{"formula": "zinc-blende BP", "sg": "F-43m", "case": "Be on B's site, with the pure elements as reservoirs", "xc": "rev-vdW-DF2 with HSE06 band edges", "remark": "not checked against measurements", "formation energy (E_F = E_g/2) [eV]": 0.82, "preferred defect charge q with the electron chemical potential at mid-gap [e]": -1}
{"formula": "MgZn7Se8", "sg": "F-43m", "case": "La on Mg's site, an ordered alloy, with the pure elements as reservoirs", "xc": "r2SCAN with HSE06 band edges", "remark": "not checked against measurements", "formation energy (E_F = E_g/2) [eV]": -0.39, "preferred defect charge q with the electron chemical potential at mid-gap [e]": 1}
{"formula": "ZnInGaO₄", "sg": "R3m, #160", "case": "Hf on the Zn site, chemical potentials referenced to the elemental phases", "xc": "rev-vdW-DF2 with HSE06 band edges", "remark": "not checked against measurements", "formation energy (E_F = E_g/2) [eV]": -6.35, "preferred defect charge q with the electron chemical potential at mid-gap [e]": 2}
{"formula": "ZnTe", "sg": "F4̄3m, #216", "case": "Sb on the Zn site, chemical potentials referenced to the elemental phases", "xc": "DFT-HSE06", "remark": "not checked against measurements", "formation energy (E_F = E_g/2) [eV]": 3.04, "preferred defect charge q with the electron chemical potential at mid-gap [e]": 1, "energy of formation for net charge +2 with the electron chemical potential at the VBM [eV]": 1.78, "energy of formation for net charge +1 with the electron chemical potential at the VBM [eV]": 1.87, "energy of formation for net charge 0 with the electron chemical potential at the VBM [eV]": 3.21, "energy of formation for net charge -1 with the electron chemical potential at the VBM [eV]": 4.93}